At the DFT-LDA level, K2UZrO6 (No. 225) shows an electronic permittivity of 5.01, a lowest optical vibration at Γ of 24 cm⁻¹, a highest vibration at Γ, with the longitudinal shift of 854 cm⁻¹ and a mean frequency of the polar vibrations of 207 cm⁻¹.
According to HSE, SrY2O4 (Pnma) has an electronic permittivity of 3.67, a lowest optical vibration at Γ of 68 cm⁻¹, a highest vibration at Γ, with the longitudinal shift of 634 cm⁻¹ and a mean frequency of the polar vibrations of 146 cm⁻¹.
At the r²SCAN level, Ba2ZrSe4 (No. 139) shows an electronic permittivity of 7.65.
According to HSE, Y(SeO3)F (No. 11) has an electronic permittivity of 2.68, a lowest optical vibration at Γ of 52 cm⁻¹ and a highest vibration at Γ, with the longitudinal shift of 932 cm⁻¹.
According to r²SCAN, Hf2N2S (No. 164) has an electronic permittivity of 7.93.
At the r²SCAN level, Zn2Si2O3(PO4)2 (No. 1) shows an electronic permittivity of 2.54, a lowest optical vibration at Γ of 60 cm⁻¹ and a highest vibration at Γ, with the longitudinal shift of 1250 cm⁻¹.
At the GGA-PBEsol level, Na3LiBe2F8 (No. 15) shows an electronic permittivity of 1.92, a lowest optical vibration at Γ of 56 cm⁻¹, a highest vibration at Γ, with the longitudinal shift of 958 cm⁻¹ and a polar coupling factor 1/ε∞ − 1/ε0 of 0.412.
According to r²SCAN, ScAlO3 (No. 12) has an electronic permittivity of 3.51, a lowest optical vibration at Γ of 116 cm⁻¹, a highest vibration at Γ, with the longitudinal shift of 915 cm⁻¹ and a mean frequency of the polar vibrations of 345 cm⁻¹.